## Zr3Se5 [P-1], no spin
r2SCAN+rVV10 results
atomic volume: 24.3 Å^3/atom

## Zr$_{3}$Ti$_{2}$Mn$_{3}$ [R3m]
DFT-r2SCAN results
atomic volume: 18.1 Å^3/atom

## YNi$_{2}$F$_{7}$ [I4$_{1}$22]
r2SCAN+U results
heat of formation: -2.94 eV per atom

## gamma′-tetrairon nitride [Pm$\bar{3}$m], double counting: fixed, bands: r2scan, kelvin: 600
r2SCAN+DMFT at 600 K with a fixed double counting, paramagnetic results
band gap of the paramagnetic state from DMFT: 0.0 eV
maximum single-axis long-lived local moment of the paramagnetic phase from DMFT: 2.64 μ_B
largest DMFT instantaneous on-site magnetic moment (z component): 2.85 μ_B